With r2SCAN, we obtain for the WTaSi4(010) surface in Cmmm (4.0 Å thin film) a calculated band gap of 0.00 eV.
Calculations on a two-dimensional crystal of ordered W0.5Mo0.5Te2 in Pmma (1L) with r2SCAN (remark: doubtful: it includes the strain energy of another functional's geometry) yield an energy of formation of -0.20 eV per atom.
With r2SCAN+rVV10, we obtain for the point defect W_Mo in 2H-MoS2 (on 1 of 8 sublattice sites) (remark: doubtful: it includes the strain energy of another functional's geometry) a substitution energy of 0.24 eV.
Calculations on the ordered W0.5Mo0.5(110) surface in Cmme (9.0 Å thin film) with PBE+rVV10L yield a calculated band gap of 0.00 eV.
Calculations on a two-dimensional crystal of ordered Hf0.5Zr0.5SeTe in Cm (1L) with PBE+D3(BJ) yield a cleavage energy of 0.47 J/m².
Calculations on the point defect Zr_Sc in CuScSTe in Pmm2 (on 1 of 8 sublattice sites) with r2SCAN yield a substitution energy of 0.94 eV.
With r2SCAN, we obtain for the Ga2Ca(11-20) surface in P6_3/mmc (9.0 Å thin film) a density of states within about 0.2 eV of the Fermi level of 0.627 states/eV per atom.
With PBEsol, we obtain for the NiFe3(110) surface in Fm-3m (7.9 Å thin film) a surface energy of 2.48 J/m².
With PBEsol, we obtain for the point defect V_O[0] (next to 3 Sn) in ordered Sn0.75Si0.25O2 in R-3 (24-atom supercell, referenced to the pure elements) a defect formation energy of 3.25 eV.
Calculations on the point defect As_Ga[0] in ordered In0.5Ga0.5Sb0.5As0.5 in P3m1 (36-atom supercell, referenced to the pure elements) with PBE yield a defect formation energy of 1.31 eV.
With LDA, we obtain for SnSi2 in Fddd a calculated band gap of 0.00 eV.
Calculations on a neutral C interstitial in Be4HfTi3Si4 in P2/m (24-atom cell) with PW91 yield a density of states within about 0.4 eV of the Fermi level of 0.281 states/eV per atom.
With PBEsol, we obtain for Ni2Co3Ir in P-3m1 a volume of 11.3 Å³ per atom.
With SCAN, we obtain for In3ScO6 in Pc a volume of 12.1 Å³ per atom.
With PBEsol, we obtain for the ε-Sn2Au(001) surface (17.7 Å thin film) a mean distance to the nearest neighbour of 2.719 Å, a distance between the film's outermost nuclei of 15.55 Å and a shortest distance between two atoms of 2.695 Å.
Calculations on the point defect V_Ge[0] (site 2 of 7) in ordered Ge0.875Si0.125 in Pmn2_1 (32-atom host supercell, Ge-rich regime) with r2SCAN (remark: doubtful: it includes the strain energy of another functional's geometry) yield a defect formation energy of 3.11 eV.
Calculations on the ordered AlP0.5Sb0.5(11-20) surface in P3m1 (8.2 Å thin film) with HSE06@PBE yield an electron affinity of 3.59 eV.
Calculations on the NiPdGeSi(001) surface in P2_1 (5.6 Å thin film) with PET-OMat-S (machine-learned potential) yield a surface energy of 0.79 J/m².
Calculations on CuCdMgO3 in Cm with PBEsol yield a density of 5.321 g/cm³, a mean distance to the nearest neighbour of 1.985 Å, a lattice constant a of 17.02 Å, a lattice constant b of 3.375 Å, a lattice constant c of 5.405 Å and a β of the conventional cell of 93.28 °.
Calculations on the point defect V_I[0] (site 2 of 2) in PbTlI3 in Cmcm (30-atom host supercell) with r2SCAN yield a net spin moment of the cell of 1.002 μB and a largest spin moment on one atom of 0.145 μB.
With HSE06, we obtain for a two-dimensional crystal of BP in P6_3/mmc (1L) an electron affinity of 4.07 eV.
With r2SCAN, we obtain for the point defect Sn_Nb in VNbO5 in Cm (on 1 of 4 sublattice sites) (remark: doubtful) a net spin moment of the cell of 0.335 μB and a largest spin moment on one atom of 0.058 μB.
With vdW-DF-C09, we obtain for a neutral Bi-on-Ge antisite in a sheet of GeBi2Te4 (under +1% of biaxial strain in its plane, 28-atom cell) (remark: doubtful) a work function of 4.52 eV.
Calculations on the Ge(110) surface (H-capped slab of thickness 8.1 Å) with AM05 yield an electron affinity of 3.38 eV.